Ca7Bi2TeI6 (P-31m) by HSE => ΔEf -1.6 eV per atom
sinoite (Si2ON2) by r²SCAN => crystallographic density Dx 2.80 g/cm3, energy above the convex hull of competing phases -26 meV per atom, E_coh 6.18 eV per atom; vs experimental value: density 2.81 g/cm³ (orthorhombic, theoretical (full) density)
cobalt germanide Co3Ge4 (C2/m) by r²SCAN => net magnetic moment μ 0.0 μB/atom
cesium rhodium oxide CsRh3O6 (P-4), (110) facet by r²SCAN => vacuum work function 3.1 eV
V2O5 (Imm2) by r2SCAN+U => crystallographic density Dx 3.37 g/cm3, energy above the convex hull of competing phases 7 meV per atom; vs experimental value: V2O5 (orthorhombic, Pmmn): density 3.35 g/cm³ (theoretical density)
iridium zinc gallium silicide Ir8Zn4GaSi3 (P1) by r²SCAN => volume per atom 13 Å^3/atom
Sc3HfC2 (P3m1) by r²SCAN => volume per atom 17 Å^3/atom
Sc2Ti3C2N3 (I4/mmm) by r²SCAN => crystallographic density Dx 4.75 g/cm3, energy above the convex hull of competing phases 53 meV per atom, E_coh 6.79 eV per atom, D(EF) 0.17 per eV per atom
Ti6MnCu4Cd2 (I4/mmm) by r²SCAN => ΔEf -0.1 eV per atom
Nb2Co3Rh3 (Im-3m), (211) surface by r²SCAN => surface energy per unit area 2.6 J/m2
lithium nickel tin oxide Li4NiSn4O12 (P2_1) by r²SCAN => net magnetic moment μ 0.0 μB/atom
BiSbO3 (Pna2_1) by HSE => calculated smallest direct band-gap energy Eg,dir 3.42 eV, calculated electronic band gap Eg with SOC included 3.15 eV
magnesium hafnium zirconium oxide Mg2HfZrO6 (R3) by HSE (remark: without LO-TO splitting) => top zone-centre optical mode 675 cm^-1
CsBiTeS (P2_1/c) by r2SCAN+rVV10 => ΔEf -0.8 eV per atom
ThPI (R-3m) by r²SCAN => calculated energy band gap 1.4 eV
cerium yttrium nitride CeYN2 (R-3m), O at infinite dilution by GGA-PBEsol => enthalpy of solution of O substituting for N -6.04 eV, E_sol(O_N) at the solubility limit 0.15 eV, volume change per O atom substituting for N -1.5 Å³
CsTi2W5Si14N28 (Pm) by r²SCAN => volume per atom 13 Å^3/atom
Cd3In3As2PSe3 (P3m1) by r²SCAN => bulk modulus K 56 GPa
barium niobium oxide Ba4Nb9O16 (I4/mmm) by r²SCAN => surface energy for the energetically favored orientation and termination 0.61 J/m2, electron work function for the energetically most favorable surface orientation and termination 1.13 eV
strontium tin oxide SrSn2O5 (Cmcm) by HSE => calculated smallest direct band-gap energy Eg,dir 3.46 eV, calculated electronic band gap Eg with SOC included 3.09 eV, crystallographic density Dx 6.02 g/cm3, energy above the convex hull of competing phases 126 meV per atom
W19S36 (R3) by r2SCAN+rVV10 => crystallographic density Dx 7.60 g/cm3, energy above the convex hull of competing phases 61 meV per atom, E_coh 5.75 eV per atom
La2MgGeO6 (Fm-3m) by r²SCAN => ΔEf -3.1 eV per atom
titanium vanadium carbide TiV5C6 (C2/m) by r²SCAN => bulk modulus K 311 GPa
In3TiSe3S2 (P-3) by the study of doping limits (r2SCAN+rVV10, against HSE06's band edges) => Fermi-level limit for hole doping, measured upward from the top of the valence band 0.60 eV, n-type pinning energy below the CBM -2.36 eV
titanium sulfide Ti5S6 (P-3m1) by HSE => calculated energy band gap 0.0 eV
gallium aluminum sulfide GaAlS3 (P-3m1) by r2SCAN+rVV10 => crystallographic density Dx 3.21 g/cm3, energy above the convex hull of competing phases 25 meV per atom, E_coh 4.22 eV per atom
lanthanum silicide LaSi (Cmcm) by r²SCAN (remark: the magnetic order is undecided) => maximum on-site magnetic moment 0.07 μ_B, μ0M 0.04 T, magnitude of the spin polarization at the Fermi level 18 %
Cs9Na3Mn2W4O24 (P-3m1) by a learned potential, on a structure that the potential relaxed and DFT didn't => MLIP-relaxed volume (no DFT relaxation) 19.58 Å^3/atom, E_f (MLIP energy and geometry, not DFT-relaxed) -2.133 eV per atom, ML-potential decomposition energy (negative if stable, structure relaxed by the potential and not by DFT) 11 meV per atom
B20 CoGe (P213), (110) surface by r²SCAN => surface energy per unit area 1.2 J/m2
Bi5Mo2O11Cl5 (P-1) by r2SCAN+D4 => crystallographic density Dx 6.74 g/cm3, energy above the convex hull of competing phases 42 meV per atom
strontium tantalum oxide Sr5Ta4O15 (P-3m1) by r2SCAN+rVV10 => bulk modulus K 141 GPa
intermetallic MnAu3Sn4(10-10) (P-3m1) by RPBE => RPBE-calculated adsorption energy E_ads for CO -0.78 eV